First-principles data

- KH2PO4 (Fdd2), substitutional Ge impurity at the P site, substituted fraction x = 1/4: TASK net spin moment of the cell 1 μB, largest spin moment on one atom 0.424 μB
- K2NiF4-type Ca2SiO4, substitutional Sc impurity at the Ca site, substituted fraction x = 1/18: DFT-PBEsol net spin moment of the cell 1 μB, largest spin moment on one atom 0.425 μB
- CrRh7 (Fm-3m), substitutional Mn impurity at the Cr site, substituted fraction x = 1/4: DFT-HSE06 (remark: doubtful) net spin moment of the cell 11.98 μB
- ordered InP0.4As0.6 (Cm), neutral vacancy on the In sublattice (site 5 of 5), 30-atom host supercell: DFT-r2SCAN (remark: doubtful: the moment doesn't fit the electron count, so bands are partly filled on this k-mesh) net spin moment of the cell 0.750 μB, largest spin moment on one atom 0.303 μB
- Sc2S3 (Fddd), Si substituting for S (site 2 of 2), 1 in 24: r²SCAN+D3(BJ) net spin moment of the cell 2 μB, largest spin moment on one atom 0.764 μB
- FePSe (P2_1/c), neutral vacancy on the P sublattice, 48-atom host supercell: DFT-PBEsol net spin moment of the cell 0.993 μB, largest spin moment on one atom 0.514 μB
- TaCl4 (C2/m), neutral Ta self-interstitial, 40-atom host supercell: vdW-DF2 net spin moment of the cell 1 μB, largest spin moment on one atom 0.203 μB
- wurtzite MgTe (P6_3mc), substitutional Re impurity at the Mg site, substituted fraction x = 1/24: SCAN+rVV10 net spin moment of the cell 5.004 μB, largest spin moment on one atom 3.568 μB